Calculated properties

According to rev-vdW-DF2, H loss from cyclo[CH(O)CHCHCHCHCH]* to the surface, giving cyclo[CCHCH(O)CHCHCH]* + H*, on Ir(111) has a length of the breaking C-H bond in the transition state of 1.58 Å, a modulus of the imaginary harmonic frequency of the transition structure on a rigid slab of 914 cm⁻¹, a net QTAIM charge on the adsorbate in the transition state of -0.56 e and a ZPE correction to the forward barrier of -0.19 eV.

According to rev-vdW-DF2, H loss from cyclo[CH$_{2}$CH$_{2}$CH$_{2}$CH$_{2}$CH]* to the surface, giving cyclo[CH$_{2}$CH$_{2}$CH$_{2}$CHCH]* + H*, on Mo(110) has a length of the breaking C-H bond in the transition state of 1.53 Å, a modulus of the imaginary harmonic frequency of the transition structure on a rigid slab of 940 cm⁻¹, a net QTAIM charge on the adsorbate in the transition state of -0.64 e and a ZPE correction to the forward barrier of -0.14 eV.

At the rev-vdW-DF2 level, the H-transfer step from adsorbed CH$_{3}$CH(CH$_{3}$)CH$_{2}$CH(CH$_{3}$)CH$_{3}$ to the Ru(0001) surface, CH$_{3}$CH(CH$_{3}$)CH$_{2}$CH(CH$_{3}$)CH$_{3}$* → CH$_{3}$CH(CH$_{3}$)CH$_{2}$C(CH$_{3}$)CH$_{3}$* + H* shows a length of the breaking C-H bond in the transition state of 1.59 Å, a modulus of the imaginary harmonic frequency of the transition structure on a rigid slab of 904 cm⁻¹, a net QTAIM charge on the adsorbate in the transition state of -0.13 e and a ZPE correction to the forward barrier of -0.17 eV.

According to rev-vdW-DF2, cyclo[C(CHCH$_{3}$)CHCHCHCH]_ads → cyclo[C(CHCH$_{3}$)CCHCHCH]_ads + H_ads at the Ni/Si-terminated NiSi(111) surface (remark: the surface itself rearranges) has a length of the breaking C-H bond in the transition state of 1.92 Å, a modulus of the imaginary harmonic frequency of the transition structure on a rigid slab of 712 cm⁻¹, a net QTAIM charge on the adsorbate in the transition state of -2.55 e and a ZPE correction to the forward barrier of -0.18 eV.

According to rev-vdW-DF2, the H-transfer step from adsorbed (CH$_{3}$)$_{3}$CNH$_{2}$ to the W(110) surface, (CH$_{3}$)$_{3}$CNH$_{2}$* → CH$_{3}$C(CH$_{2}$)(CH$_{3}$)NH$_{2}$* + H* has a length of the breaking C-H bond in the transition state of 1.50 Å, a modulus of the imaginary harmonic frequency of the transition structure on a rigid slab of 1062 cm⁻¹, a net QTAIM charge on the adsorbate in the transition state of -0.31 e and a ZPE correction to the forward barrier of -0.15 eV.

According to rev-vdW-DF2, loss of one H atom from adsorbed CH$_{3}$O to the surface, forming HCHO* and H*, on Al-terminated Al$_{3}$Ti(110) has a length of the breaking C-H bond in the transition state of 1.54 Å, a modulus of the imaginary harmonic frequency of the transition structure on a rigid slab of 869 cm⁻¹, a net QTAIM charge on the adsorbate in the transition state of -1.87 e and a ZPE correction to the forward barrier of -0.19 eV.

According to rev-vdW-DF2, HCO* dissociation into CO* and H* on the Si-terminated C49-TiSi$_{2}$(021) surface (a < c < b) has a length of the breaking C-H bond in the transition state of 1.61 Å, a modulus of the imaginary harmonic frequency of the transition structure on a rigid slab of 918 cm⁻¹, a net QTAIM charge on the adsorbate in the transition state of -2.06 e and a ZPE correction to the forward barrier of -0.17 eV.

At the rev-vdW-DF2 level, H abstraction from adsorbed cyclo[CH$_{2}$CH$_{2}$CH$_{2}$CH$_{2}$CH$_{2}$CH$_{2}$CH$_{2}$CH$_{2}$] giving adsorbed cyclo[CH$_{2}$CH$_{2}$CH$_{2}$CH$_{2}$CH$_{2}$CH$_{2}$CH$_{2}$CH] and adsorbed H on Al-terminated θ-CuAl$_{2}$(001) shows a length of the breaking C-H bond in the transition state of 1.58 Å, a modulus of the imaginary harmonic frequency of the transition structure on a rigid slab of 1281 cm⁻¹, a net QTAIM charge on the adsorbate in the transition state of -0.98 e and a ZPE correction to the forward barrier of -0.19 eV.

At the rev-vdW-DF2 level, the CH$_{2}$CHC(O)CHCHCHC + O → CH$_{2}$CHC(O)CHCCHC + OH reaction with all species adsorbed on Ni(111) shows a length of the breaking C-H bond in the transition state of 1.48 Å, a H-O bond length in the transition state (forming bond) of 1.24 Å, a modulus of the imaginary harmonic frequency of the transition structure on a rigid slab of 1524 cm⁻¹, a net QTAIM charge on the adsorbate in the transition state of -1.91 e and a ZPE correction to the forward barrier of -0.18 eV.

According to rev-vdW-DF2, H atom transfer from adsorbed CH$_{2}$C(CH)CH$_{2}$ to the Si-terminated (112) surface of tetragonal MoSi$_{2}$, leaving CH$_{2}$C(C)CH$_{2}$* has a length of the breaking C-H bond in the transition state of 1.65 Å, a modulus of the imaginary harmonic frequency of the transition structure on a rigid slab of 905 cm⁻¹, a net QTAIM charge on the adsorbate in the transition state of -2.07 e and a ZPE correction to the forward barrier of -0.16 eV.

According to rev-vdW-DF2, the H-transfer step from adsorbed CH$_{3}$C(CH)O to the Cu(111) surface, CH$_{3}$C(CH)O* → CH$_{3}$C(C)O* + H* has a length of the breaking C-H bond in the transition state of 1.86 Å, a modulus of the imaginary harmonic frequency of the transition structure on a rigid slab of 826 cm⁻¹, a net QTAIM charge on the adsorbate in the transition state of -0.84 e and a ZPE correction to the forward barrier of -0.17 eV.

According to rev-vdW-DF2, CHNH$_{2}$(ads) → CNH$_{2}$(ads) + H(ads) on Si-terminated IrSi(011) (axes b < a < c) has a length of the breaking C-H bond in the transition state of 1.51 Å, a modulus of the imaginary harmonic frequency of the transition structure on a rigid slab of 726 cm⁻¹, a net QTAIM charge on the adsorbate in the transition state of 0.03 e and a ZPE correction to the forward barrier of -0.17 eV.

According to rev-vdW-DF2, H loss from cyclo[CH$_{2}$CH$_{2}$CH$_{2}$CH$_{2}$CH$_{2}$CH$_{2}$CH$_{2}$CH]* to the surface, giving cyclo[CH$_{2}$CH$_{2}$CH$_{2}$CH$_{2}$CH$_{2}$CH$_{2}$CHCH]* + H*, on Rh(111) has a length of the breaking C-H bond in the transition state of 1.36 Å, a modulus of the imaginary harmonic frequency of the transition structure on a rigid slab of 164 cm⁻¹, a net QTAIM charge on the adsorbate in the transition state of 0.05 e and a ZPE correction to the forward barrier of -0.05 eV.

At the rev-vdW-DF2 level, the reaction cyclo[CH2CH2CHCHCH]* → CpH* + H* on N/Ti-terminated TiN(100) shows a length of the breaking C-H bond in the transition state of 1.94 Å, a modulus of the imaginary harmonic frequency of the transition structure on a rigid slab of 287 cm⁻¹, a net QTAIM charge on the adsorbate in the transition state of -0.51 e and a ZPE correction to the forward barrier of -0.15 eV.